DFT results

We ran HISS on an arsenic-for-oxygen substitution (As<sub>O</sub>) in baddeleyite-type hafnium oxide (4-fold Hf-coordinated O site, mean distance 2.20 Å, total magnetic moment 0 μB for q = +5 and 1 μB for q = +4, metastable configuration for q = +5) (remark: it has rearranged away from the named sites; one charge is never the lowest (negative U); an unsure charge correction; the host also self-traps holes; such values missed their lab check) and found that its E<sub>em</sub> for hole capture at q = +4 (vertical, if radiative) is 0.21 eV and its E<sub>opt</sub> (vertical), hole photoionization to the valence band from charge +5 is 5.17 eV.
We ran DD-r²SCAN on N on C's site next to interstitial H in 4H-SiC [P63mc] (on the quasi-cubic site of C, net spin 1 μB at charge +1 and 0 μB at charge 0) (remark: one charge is never the lowest (negative U); such values missed their lab check) and found that its vertical PL energy, conduction band electron captured by the defect at q = +1 is 2.03 eV and its E<sub>opt</sub> (vertical), hole photoionization to the valence band from charge +1 is 1.47 eV.
When the nitrogen self-interstitial (N<sub>i</sub>) in beta-silicon nitride (total spin moment of 1 μB in the 0 charge state and 0 μB in the -1 charge state, with a metastable structure in the -1 charge state) is calculated with HISS (remark: such values missed their lab check), the vertical PL energy, conduction band electron captured by the defect at q = 0 is 2.20 eV, the Franck-Condon photoionization energy for electron release from charge -1 is 4.30 eV, the E<sub>em</sub> for hole capture at q = -1 (vertical, if radiative) is 2.32 eV and the E<sub>opt</sub> (vertical), hole photoionization to the valence band from charge 0 is 4.43 eV.
When a substitutional manganese impurity (Mn<sub>Si</sub>) in Si (silicon) (spin state with total moment 4 μB for defect charge -1 and 5 μB for defect charge -2) is calculated with HISS (remark: such values missed their lab check), the vertical PL energy, conduction band electron captured by the defect at q = -1 is 0.16 eV, the Franck-Condon photoionization energy for electron release from charge -2 is 0.39 eV, the E<sub>em</sub> for hole capture at q = -2 (vertical, if radiative) is 1.03 eV and the E<sub>opt</sub> (vertical), hole photoionization to the valence band from charge -1 is 1.26 eV.